| Formula | Case | Theory | Remark | Result |
|---|---|---|---|---|
| oxygen-deficient Ba-doped rutile TiO2 (1 Ti-site Ba and 1 O vacancy in 16 f.u.) | lowest-energy config. found, stress σ = 0, s.g. P1 | PBEsol | not checked against measurements; the rutile cell is partly reconstructed; the rutile cell can't hold a distortion that may lower it | lowest Γ-point optical phonon frequency (47-atom cell, no LO-TO splitting) 64 cm^-1; highest optic-mode wavenumber at the Brillouin-zone centre (cell of 47 atoms, LO–TO splitting omitted) 870 cm^-1 |
| first intermediate of Si–N bond scission in Si(CH3)(NH2)2-NHSiH3 (SiCN cluster model) by HF in water | 3 further explicit waters, etchant at 1 mol/L, associative path; at this point: adduct | B3LYP-D4/C-PCM | - | length of the Si–N bond to the leaving group 1.744 angstrom; interatomic distance between Si and O in the new bond 1.833 angstrom; angle between the newly formed bond and the leaving-group bond 91 ° |
| amorphous InGaZnO4 quenched at 3 K/ps | O atom (bonded to 2 In, 1 Ga and 1 Zn; 3.46 Å from the defect) at an O vacancy (charge 0; the missing O was bonded to 1 Ga and 3 Zn; nearest metals Ga at 1.6 Å, Zn at 1.8 Å, Zn at 1.8 Å, Zn at 3.1 Å and Ga at 3.4 Å) | HSE06 on r2SCAN geometries | such values missed their lab check; a learned potential made the glass | ¹⁷O quadrupolar coupling constant C_Q -2.12 MHz |
| near-interface regular oxygen atom, a-HfO2 on a-InGa3Zn2O8 | 2.5 Å into the amorphous InGa3Zn2O8 from interface 1, total charge +1, reaction: O-H → H on another O, sought towards the channel's middle | HSE06 | one path at one site in one model; not checked against measurements | forward reaction barrier 0.41 eV; ETS − EFS 1.41 eV; reaction energy ΔEr (EFS − EIS) -1.00 eV |